Computed values

We ran r2SCAN+rVV10 on a freestanding (001)-oriented HfO2 thin film 4 cation layers thick, cut from the ferroelectric orthorhombic Pca2_1 phase (bare slab, polar direction along c, face labels follow the polarization of the bulk-truncated structure) (remark: not checked against measurements; the film left that phase as it relaxed, and what it became depends on the search) and found that its surface excess energy per unit area relative to the parent crystal, averaged over both sides is 1.956 J/m², its ΔE vs. bulk monoclinic (P21/c) is 844.3 meV per cation and its E_vac at the face with positive polarisation charge referenced to E_vac at the face with negative polarisation charge is 0.00 eV. When a T-phase (P42/nmc) ZrO2 (110) film with 4 layers of metal ions and vacuum on both sides (Miller indices refer to a 3.6 × 3.6 × 5.2 Å cell, 2 O per 26 Å² cell on each surface replaced by 2 F each) is calculated with PBEsol on r2SCAN+rVV10 geometries (remark: not checked against measurements; the film left that phase as it relaxed, and what it became depends on the search), the area-normalized excess energy ΔE/2A (average of both faces, relative to the crystal and free HF and H2O at 0 K) is -1.408 J/m², the E_rel w.r.t. bulk monoclinic P21/c, HF(g) and H2O(g) at 0 K is -502.5 meV per cation and the absolute value of the vacuum-level discontinuity across the film is 0.00 eV. We ran LDA on r2SCAN+rVV10 geometries on a freestanding (011)-oriented Hf0.5Zr0.5O2 thin film 12 cation layers thick, cut from the ferroelectric orthorhombic Pca2_1 phase (adsorbate-free, polar axis c, Hf and Zr ordered in alternate layers, +/− faces defined by the as-cleaved polarization) (remark: not checked against measurements; the film left that phase as it relaxed, and what it became depends on the search) and found that its surface excess energy per unit area relative to the parent crystal, averaged over both sides is 1.657 J/m², its ΔE vs. bulk monoclinic (P21/c) is 366.3 meV per cation and its E_vac at the face with positive polarisation charge referenced to E_vac at the face with negative polarisation charge is 0.00 eV.